compound & symmetry & theory & remark & result \\
\hline
Cd$_5$Hg$_3$S$_8$ & No. 156 & PET-OMat-S+D3(BJ) (machine-learned potential) & - & formation energy -0.50 eV/atom \\
In$_6$GaN$_7$ & No. 146 & WC & doubtful: it includes the strain energy of another functional's geometry & formation energy -0.21 eV/atom \\
Ti$_4$HfSiN$_2$ & No. 187 & r²SCAN & - & formation energy -1.17 eV/atom \\
VAu$_3$ & No. 221 & PBEsol+SOC & - & net magnetic moment 0.84 μB/atom \\